Calculated properties

Crystal  Space group  Case  Theory  Remark  Result
hexagonal La2O3(0001) hydroxylated to 10.0 OH groups/nm²  -  O atom (in C4H13N2OZr; bonded to H and Zr; accepting an H bond from O) of the adsorbed product of the step O-Zr(NMe2)3* + H2O → O-Zr(NMe2)2(OH)* + HNMe2 (earlier: Zr(NMe2)4 binds at O-H and loses NMe2 as HNMe2), surface coverage 0.83 nm⁻²  r2SCAN+rVV10  one of several forms of this termination; the surface is metastable, as it has a lower form; the product may have lower forms  bond length O-H 0.96 Å; bond length O-Zr 2.11 Å; hydrogen-bond length from H to its acceptor (accepted from O) 1.97 Å; height above the adsorbate-free surface's top heavy atom 2.2 Å
hydroxylated α-quartz SiO2(0001) with 9.7 geminal Si–OH per nm²  -  band of the Si-O stretch of OH bonded to Hf and Si (one mode per cell) at the reacting site after the step O-H* + HfCl4 → O-HfCl3* + HCl, simulation cell of 1.4 nm²  rev-vdW-DF2  not checked against measurements; the product may have lower forms; less sure, as it couples to atoms that were held  infrared intensity (per cell, field normal to the surface) 40 km/mol
zincblende Si0.5Ge0.5  F-43m  H(i)-O(i) pair, ordered-alloy cell, N↑ − N↓ equivalent to 1 μB with defect charge 0 and 0 μB with defect charge -1  hybrid DFT (HSE06)  one charge is never the lowest (negative U); such energies were too low in their lab check  vertical emission energy if radiative (electron capture at charge 0) 0.15 eV; vertical photoionization energy (electron release from charge -1) 0.97 eV; vertical emission energy if radiative (hole capture at charge -1) 0.12 eV; vertical photoionization energy (hole release from charge 0) 0.95 eV
monoclinic gallium(III) oxide  -  F(O)-Fe(Ga) pair, lowest-energy configuration for each charge state  DD-r2SCAN  not checked against measurements  relaxation volume (charge +1, Fermi level at the valence band top) 3.1 Å³; relaxation volume (charge +1, Fermi level at the conduction band bottom) 10.3 Å³
rhombohedral LaAlO3  R-3c  Cu on Al's site, net spin 2 μB at charge 0 and 1 μB at charge -1  DFT (r2SCAN)  such energies were too low in their lab check  vertical emission energy if radiative (electron capture at charge 0) 1.66 eV; vertical photoionization energy (electron release from charge -1) 3.54 eV; vertical emission energy if radiative (hole capture at charge -1) 0.85 eV; vertical photoionization energy (hole release from charge 0) 2.73 eV
gaseous RuMeF3  -  name: trifluoro(methyl)ruthenium  binary-encounter-Bethe (BEB) theory on G0W0 levels//ωB97X-D3(BJ)  not checked against measurements; a ground state's spin is unsure  electron-impact ionization rate coefficient (Maxwellian electrons, kT = 2 eV) 1.2e-16 m³/s; electron-impact ionization rate coefficient (Maxwellian electrons, kT = 3 eV) 1.2e-15 m³/s; electron-impact ionization rate coefficient (Maxwellian electrons, kT = 5 eV) 1e-14 m³/s; electron-impact ionization rate coefficient (Maxwellian electrons, kT = 10 eV) 6.4e-14 m³/s
a Ga dangling bond (backed by three N) with added SH near the interface of Al2SiO5 on GaN(0001)  -  0.8 Å into the GaN from interface 1, the Ga face, (0001), of GaN against Al2SiO5  hybrid DFT (HSE06)  one site in one model; the site was built around H, so may be tight; a lower structure may be missing; a nearby site is lower; a lower state of another sort isn't counted; its depth differs with its charge; not checked against measurements  binding energy (positive if bound) relative to a free SH radical (charge +1 before and after) -1.13 eV
polar orthorhombic ZrO2 (space group 29) with cation-site Sr at 6.25% and compensating O vacancies on 3.12% of the O sublattice  -  -2% biaxial strain relative to the polar phase's (001) plane, lowest-energy orientation for this phase, one Zr30Sr2O62 SQS cell  r2SCAN+rVV10  not checked against measurements  energy relative to the polar Pca21 film -23.6 meV per formula unit
the aqueous equilibrium [Pb(C4H4O6)(H2O)] ⇌ [Pb(C4H3O6)(H2O)]⁻ + H⁺  -  ligand, in any protonation state: L-tartrate  ωB97M-V/SMD//B3LYP-D4 with no outer waters and a literature proton hydration energy  this method missed its lab check; the method's mean absolute error on like measurements is 4.1 log units  pKa at 25 °C 7.3; standard Gibbs energy of reaction at 25 °C 41.5 kJ/mol
amorphous In-Ga-O with In:Ga = 2:1  -  O atom (bonded to 3 In and 1 Ga at 1.84 to 2.51 Å), no defects, quench #8  DFT (r2SCAN)  such values missed their lab check; a learned potential made the glass  quadrupole coupling C_Q of ¹⁷O -3.19 MHz; field-gradient asymmetry η 0.68
amorphous Ga-Zn-O with Ga:Zn = 1:2  -  Zn atom (bonded to 4 O; 2.86 Å from the defect) at interstitial H (charge -1; as H on metal; nearest metals Ga at 1.6 Å, Zn at 2.9 Å, Zn at 3.1 Å, Ga at 3.2 Å and Zn at 3.4 Å)  HSE06 on r2SCAN geometries  such values missed their lab check; a learned potential made the glass; usually not the lowest form at this charge  quadrupole coupling C_Q of ⁶⁷Zn 23.4 MHz
reaction RuCp2* → Ru(Cp)* + (Cp)* on Ru(10-15) precovered with 8.9 O per nm²  -  A = 1.69 nm²  RPBE//rev-vdW-DF2  the layer rearranges into a higher form than its reference, and a lower one may exist; an adsorbate's ring lies on the surface, and has nearly left its metal; the layer has a lower arrangement that the search missed; the search may have missed a lower arrangement of the layer; the reactant is unbound in this method, so this means little  activation barrier from the adsorbed reactant 0.42 eV